HSE06 on r2SCAN geometries run on low-density non-crystalline InGaZnO4 (mass density 5.24 g/cm³), H atom (neighbours Zn at 1.53 Å (which has 3 O), In at 2.39 Å (6 O); nearest O at 2.49 and 2.52 Å) at an O vacancy holding one H (charge -1; as H on metal; the missing O was bonded to 2 In and 1 Zn; nearest metals In at 1.6 Å, In at 1.8 Å, Zn at 2.2 Å, Zn at 2.6 Å and In at 3.4 Å) (remark: such values missed their lab check, which had only other elements; a learned potential made the glass; metals trap two of the electrons, and in HSE06 such forms are almost never as stable as charge +1) finished: quadrupole coupling C_Q of ²H = 0.077 MHz, field-gradient asymmetry η = 0.12
HSE06 on r2SCAN geometries run on amorphous multicomponent oxide with In, Ga and Zn cations in a mole ratio of 1:4:1, H atom (neighbours Ga at 1.55 Å (which has 3 O); nearest O at 2.64 and 2.72 Å) at interstitial H (charge -1; as H on metal; nearest metals Ga at 1.6 Å, Ga at 2.9 Å, Ga at 3.1 Å, In at 3.2 Å and In at 3.2 Å) (remark: such values missed their lab check, which had only other elements; a learned potential made the glass; usually not the lowest form at this charge; includes a lasting rearrangement of the glass) finished: quadrupole coupling C_Q of ²H = 0.078 MHz, field-gradient asymmetry η = 0.02
LAK on r2SCAN geometries run on amorphous multicomponent oxide with In, Ga and Zn cations in a mole ratio of 1:1:2, H atom (neighbours Zn at 1.75 Å (which has 3 O), In at 1.90 Å (4 O), Zn at 1.98 Å (3 O); nearest O at 2.57 and 2.78 Å) at an O vacancy holding two H (charge +2; as one H on metal and a hydroxyl; the missing O was bonded to 1 In and 3 Zn; nearest metals Zn at 2.0 Å, Zn at 2.0 Å, In at 2.1 Å, Zn at 2.4 Å and Zn at 3.6 Å) (remark: such values missed their lab check, which had only other elements; a learned potential made the glass) finished: quadrupole coupling C_Q of ²H = 0.043 MHz, field-gradient asymmetry η = 0.72
r²SCAN run on amorphous multicomponent oxide with In, Ga and Zn cations in a mole ratio of 1:3:2, H atom (of a hydroxyl; nearest O at 0.985 and 2.14 Å; its O has Ga at 2.01 Å (which has 5 O), Zn at 2.14 Å (4 O), In at 2.33 Å (6 O)) at interstitial H (charge +1; as a hydroxyl; nearest metals Ga at 2.5 Å, Zn at 2.7 Å, In at 2.8 Å, Ga at 3.4 Å and Ga at 3.4 Å) (remark: such values missed their lab check, which had only other elements; a learned potential made the glass) finished: quadrupole coupling C_Q of ²H = 0.242 MHz, field-gradient asymmetry η = 0.02
r²SCAN run on amorphous In-Ga-Zn oxide (In:Ga:Zn = 4:2:3), H atom (neighbours In at 1.82 Å (which has 4 O), In at 2.02 Å (4 O); nearest O at 2.48 and 2.56 Å) at interstitial H (charge -1; as H on metal; nearest metals In at 1.8 Å, In at 2.0 Å, Ga at 2.8 Å, Zn at 3.3 Å and Zn at 3.4 Å) (remark: such values missed their lab check, which had only other elements; a learned potential made the glass; usually not the lowest form at this charge; includes a lasting rearrangement of the glass) finished: quadrupole coupling C_Q of ²H = 0.059 MHz, field-gradient asymmetry η = 0.24
r²SCAN run on amorphous multicomponent oxide with In, Ga and Zn cations in a mole ratio of 4:1:1, H atom (of a hydroxyl; nearest O at 0.982 and 1.84 Å; its O has In at 2.16 Å (which has 5 O), In at 2.18 Å (5 O)) at an O vacancy holding two H (charge +2; as one H on metal and a hydroxyl; the missing O was bonded to 3 In and 1 Ga; nearest metals In at 2.2 Å, In at 2.2 Å, In at 2.3 Å, Ga at 2.4 Å and In at 3.1 Å) (remark: such values missed their lab check, which had only other elements; a learned potential made the glass) finished: quadrupole coupling C_Q of ²H = 0.238 MHz, field-gradient asymmetry η = 0.10
LAK on r2SCAN geometries run on amorphous oxide of In and Ga in the atomic ratio 3:1, H atom (neighbours In at 1.83 Å (which has 5 O), In at 1.98 Å (4 O); nearest O at 2.32 and 2.54 Å) at an O vacancy holding two H (charge 0; as two H on metals; the missing O was bonded to 3 In; nearest metals In at 1.9 Å, In at 2.1 Å, In at 2.1 Å, In at 3.7 Å and In at 3.7 Å) (remark: such values missed their lab check, which had only other elements; a learned potential made the glass) finished: quadrupole coupling C_Q of ²H = 0.044 MHz, field-gradient asymmetry η = 0.51
LAK on r2SCAN geometries run on amorphous multicomponent oxide with In, Ga and Zn cations in a mole ratio of 1:2:1, H atom (neighbours Ga at 1.61 Å (which has 4 O); nearest O at 2.64 and 2.81 Å) at an O vacancy holding one H (charge +1; as H on metal; the missing O was bonded to 3 Ga; nearest metals Ga at 1.9 Å, Ga at 2.3 Å, Ga at 2.3 Å, Zn at 2.5 Å and Ga at 3.4 Å) (remark: such values missed their lab check, which had only other elements; a learned potential made the glass) finished: quadrupole coupling C_Q of ²H = 0.068 MHz, field-gradient asymmetry η = 0.18
HSE06 on r2SCAN geometries run on amorphous multicomponent oxide with In, Ga and Zn cations in a mole ratio of 2:1:1, H atom (of a hydroxyl; nearest O at 0.979 and 1.99 Å; its O has Zn at 2.05 Å (which has 4 O), In at 2.23 Å (6 O), In at 2.25 Å (6 O)) at interstitial H (charge -1; as a hydroxyl; nearest metals In at 2.6 Å, Zn at 2.6 Å, In at 2.6 Å, In at 2.6 Å and Zn at 2.7 Å) (remark: such values missed their lab check, which had only other elements; a learned potential made the glass; it may ionize in a larger cell; metals trap two of the electrons, and in HSE06 such forms are almost never as stable as charge +1) finished: quadrupole coupling C_Q of ²H = 0.251 MHz, field-gradient asymmetry η = 0.04
r²SCAN run on amorphous oxide of In and Zn in the atomic ratio 5:1, H atom (of a hydroxyl; nearest O at 1.001 and 1.68 Å; its O has In at 2.14 Å (which has 5 O), In at 2.22 Å (6 O), In at 2.33 Å (5 O)) at interstitial H (charge +1; as a hydroxyl; nearest metals In at 2.5 Å, In at 2.6 Å, In at 2.7 Å, In at 2.9 Å and In at 3.0 Å) (remark: such values missed their lab check, which had only other elements; a learned potential made the glass) finished: quadrupole coupling C_Q of ²H = 0.190 MHz, field-gradient asymmetry η = 0.02
HSE06 on r2SCAN geometries run on amorphous In-Ga-Zn oxide (In:Ga:Zn = 5:1:3), H atom (neighbours Ga at 1.61 Å (which has 4 O), Zn at 1.78 Å (3 O); nearest O at 2.26 and 2.57 Å) at an O vacancy holding one H (charge -1; as H on metal; the missing O was bonded to 1 Ga and 2 Zn; nearest metals In at 1.6 Å, In at 1.8 Å, Zn at 1.9 Å, Zn at 3.5 Å and In at 3.6 Å) (remark: such values missed their lab check, which had only other elements; a learned potential made the glass; it may ionize in a larger cell; metals trap two of the electrons, and in HSE06 such forms are almost never as stable as charge +1) finished: quadrupole coupling C_Q of ²H = 0.084 MHz, field-gradient asymmetry η = 0.26
LAK on r2SCAN geometries run on amorphous multicomponent oxide with In, Ga and Zn cations in a mole ratio of 3:2:1, H atom (of a hydroxyl; nearest O at 0.975 and 1.86 Å; its O has Zn at 2.05 Å (which has 5 O), In at 2.16 Å (6 O), In at 2.63 Å (6 O)) at interstitial H (charge +1; as a hydroxyl; nearest metals Zn at 2.4 Å, Ga at 2.5 Å, In at 2.6 Å, In at 2.9 Å and Ga at 3.0 Å) (remark: such values missed their lab check, which had only other elements; a learned potential made the glass) finished: quadrupole coupling C_Q of ²H = 0.260 MHz, field-gradient asymmetry η = 0.05